Simulation summary

PET-MAD-S 1.6 (machine-learned potential) gives In2AsBi (I-42d, #122) a modulus of rigidity (Hill average) of 21.45 GPa, a Hill Young's modulus E_H of 55.43 GPa, a C11 of 61.94 GPa, a C12 of 34.85 GPa, a C13 of 35.39 GPa and a C33 of 64.20 GPa.
r2SCAN+D3(BJ)-ATM+SOC gives Sc6Bi2SbS3 (C2/m, #12) (uniaxial strain ε = -0.8% along [010]) a mean density of states in a window of roughly ±0.4 eV centred on E_F of 0.484 states/eV per atom, a strain energy of 0.435 meV atom⁻¹ and a longitudinal stress in uniaxial tension (+) or compression (−) of -0.863 GPa.
DFT-HSE06 gives Ta2Ti3Ni (R-3m, #166) a mean density of states in a window of roughly ±0.2 eV centred on E_F of 0.445 states/eV per atom.
DFT-r2SCAN gives ordered MgAs0.5P3.5 (P1, #1) (+1% (001) biaxial strain) a strain energy of 1.455 meV atom⁻¹ and a half-trace of the in-plane stress tensor (compression negative) of 1.141 GPa.